Calculated properties

- V_Ge near the Al2O3/Ge(001) interface, on the Ge side, 4.7 Å from interface 1 (Al2O3 on the top (001) face of Ge), site with 4 Ge nearest neighbors: TASK (remark: one site in one model; one charge is only metastable; includes a wider rearrangement of the stack; not converged with the cell's size; the same calculation in HSE06 missed its lab check) trap energy E_T − E_V for the -3/-4 transition, referenced to the Ge valence band 0.87 eV
- V_Ge near the SiO2/Ge(001) interface, 3.4 Å from interface 1 into the Ge, bonded to 4 Ge atoms: r2SCAN (remark: one site in one model; one charge is only metastable; not converged with the cell's size; the same calculation in HSE06 missed its lab check) trap energy E_T − E_V for the -2/-3 transition, referenced to the Ge valence band 0.63 eV, trap energy E_T − E_V for the -3/-4 transition, referenced to the Ge valence band 0.87 eV
- interstitial H atom near the interface of a HfO2 layer on Ge(001), 5.3 Å inside the Ge at interface 2, the lower (001) face against HfO2, bonds to 2 Ge in the +1 charge state and to 1 Ge in the -1 charge state: HISS (remark: one site in one model; its depth differs with its charge; the same calculation in HSE06 missed its lab check) trap energy E_T − E_V for the +1/-1 transition, referenced to the Ge valence band 0.68 eV
- O vacancy with added H and F near the interface of GeO2 on Ge(001), at a depth of 0.4 Å in amorphous GeO2 from interface 1: HSE06 (remark: one site in one model; one charge is only metastable; this method missed its lab check) trap energy E_T − E_V for the +2/+1 transition, referenced to the Ge valence band 1.04 eV, trap energy E_T − E_V for the +1/0 transition, referenced to the Ge valence band -0.99 eV
- Si vacancy near the Ge/Si(001) interface with the Ge pseudomorphic, 4.8 Å from interface 1 into the Si, bonded to 4 Si atoms: r2SCAN (remark: one site in one model; one charge is only metastable; the same calculation in HSE06 missed its lab check) trap energy E_T − E_V for the 0/-1 transition, referenced to the Ge valence band -0.35 eV, trap energy E_T − E_V for the -1/-2 transition, referenced to the Ge valence band -0.27 eV